Computed values

formula	space group	case	functional	remark	result
HfZrO4	Pc	vacancy on the O sublattice paired with Y incorporated on the Zr sublattice (V_O–Y_Zr), at an O site coordinated by 1 Hf and 2 Zr (mean distance 2.11 Å), magnetic moment 1 μB in charge state 0 and 0 μB in charge state -1, metastable configuration in charge state -1	DD-r2SCAN	the pair isn't bound at some charges	ΔQ in the one-dimensional configuration coordinate diagram (0/-1) 2.31 amu^½ Å; largest atomic displacement between the 0 and -1 charge states 0.11 Å
a-SiO2 slab with a surface OH concentration of 4.1 per nm²	-	reaction (O)2SiH(NMe2)* + H2O → (O)2SiH(OH)* + HNMe2 (co-reactant's ligand exchange; following O-H* + SiH(NMe2)3 → O-SiH(NMe2)2* + HNMe2 and then O-H* + O-SiH(NMe2)2* → (O)2SiH(NMe2)* + HNMe2; the grafted Si is bonded to two O of the surface), computational cell spanning 1.45 nm^2	transition-state theory on r2SCAN+rVV10	this method missed its lab check on barriers; one patch of a glass that a learned potential made	log10 of the barrier-crossing rate in s⁻¹ per vacant site from the gas phase at 100 °C and 1 Torr -0.2; log10 of the barrier-crossing rate in s⁻¹ per vacant site from the gas phase at 200 °C and 1 Torr 0.1; log10 of the barrier-crossing rate in s⁻¹ per vacant site from the gas phase at 300 °C and 1 Torr 0.3; log10 of the barrier-crossing rate in s⁻¹ per vacant site from the gas phase at 400 °C and 1 Torr 0.5; log10 k for the surface reaction of the adsorbed reactant (k in s⁻¹, 100 °C) 3.6; log10 k for the surface reaction of the adsorbed reactant (k in s⁻¹, 200 °C) 5.3
adsorbed HCOOH → adsorbed CHOH + adsorbed O on Ru(0001) bearing 1.9 adsorbed chd per nm²	-	1.59 nm² cell, chd: 1,3-cyclohexadiene	rev-vdW-DF2	not checked against measurements; an adsorbed state may be short-lived	reaction energy for separately adsorbed reactants and products -0.68 eV
GaAs	-	Co incorporated on the Ga sublattice (Co_Ga), charge -1, spin 3/2, about Td symmetry, nucleus: Ga with 4 As at 2.43 to 2.46 Å, 3.98 Å from the atom with the most spin, mean of 12 alike	r2SCAN on HSE06 geometries	-	Voronoi atomic spin population ρ 0.011 electrons